* YSc2Zn3 in P4/mmm: DFT (r2SCAN) reflectivity (450 nm) 46 %, reflectivity (550 nm) 49 %, reflectivity (633 nm) 49 %, reflectivity (650 nm) 49 %
* V5Fe in Cmmm: DFT (r2SCAN) Vzz(Fe) 1.94 ×10²¹ V/m², asymmetry parameter of the electric field gradient at Fe 0.39
* IrPd5Zn6 in Cmmm: DFT (r2SCAN) density of states at the Fermi energy 0.28 per eV per atom
* Cu2SiTe4 in I-42m: r2SCAN+rVV10 electron occupation of the 3d subshell per copper atom 9.7, occupied Cu 3d band center relative to the Fermi level -2.75 eV, electron occupation of the 3p subshell per silicon atom 2.5, electron occupation of the 5s subshell per tellurium atom 1.8, occupied Te 5s band center relative to the Fermi level -11.28 eV, electron occupation of the 5p subshell per tellurium atom 4.4
* Bi2 Ga1 Pd3 in Cmc21: DFT (r2SCAN) average volume per atom 20.2 Å3/atom
* Bi4 La3 Sr1 in P2/c: r2SCAN+rVV10 average volume per atom 37.0 Å3/atom
* Cu1 Lu1 Pb1 S3 in Cmcm: r2SCAN shifted to the HSE06 gap+SOC theoretical offset of the absorption onset above the band gap 0.40 eV, direct-transition absorption onset at α = 10 × 10⁴ cm⁻¹ 2.63 eV, α_dir(589 nm) 0.00 per μm, ideal solar cell efficiency for a 0.5 μm thick absorber with direct absorption only 11.5 %
* Au2 Lu1 Mg1 in Fm-3m: DFT (r2SCAN) density of states at the Fermi energy 0.42 per eV per atom
* Ge4 La3 Zn2 in C2/m: DFT (r2SCAN) reflectivity (450 nm) 42 %, reflectivity (550 nm) 47 %, reflectivity (633 nm) 51 %, reflectivity (650 nm) 52 %
* KIrIO6 in P312: r2SCAN shifted to the HSE06 gap RI at 589 nm (polarization ⊥ c) 2.11, refractive index nc at 589 nm 1.88
* C8H6CrO3 in P21/c: hybrid DFT (HSE06) theoretical smallest valence-to-conduction band separation at the same k-point 4.82 eV, theoretical band gap including spin-orbit coupling 4.82 eV
* Y5Ru2Te2 in Cmce: r2SCAN+rVV10 Vzz(Ru) 2.84 ×10²¹ V/m², asymmetry parameter of the electric field gradient at Ru 0.22, abs(CQ) for Ru 31.6 MHz, highest ν_NQR(Ru) 9.38 MHz, Vzz(Te) 6.84 ×10²¹ V/m², asymmetry parameter of the electric field gradient at Te 0.54